First-principles data

We ran MACE-MPA-0 (machine-learned potential) on WPt₂Al₄ in No. 166 and found that its formation enthalpy is -0.64 eV/atom.
When CuTaNbSb3 in I212121 is calculated with r²SCAN, the formation enthalpy is -0.14 eV/atom.
When MnAu3 in Pm-3m is calculated with r²SCAN (remark: not the ground state), the formation enthalpy is -0.18 eV/atom.
We ran PBEsol on Li₂CaGe in No. 225 and found that its formation enthalpy is -0.46 eV/atom.
We ran MS1 on InGeP in No. 160 and found that its formation enthalpy is 0.12 eV/atom.
When Li₂SnO₃ in No. 36 is calculated with PBEsol, the formation enthalpy is -1.84 eV/atom.
When HfZrTiO₆ in No. 107 is calculated with MS-B86bl (remark: doubtful: it includes the strain energy of another functional's geometry), the formation enthalpy is -3.08 eV/atom.
We ran PBEsol on Sr₂Zn₂GeSn in No. 187 and found that its formation enthalpy is -0.53 eV/atom.